First-principles data

- barium lead titanium oxide BaPbTi2O6 (I4mm): DFT (PBEsol) (remark: doubtful: the cell and its end members may not have kept one structure) energy of mixing from BaTiO3 and PbTiO3 in the P4mm structure 1.825 meV/atom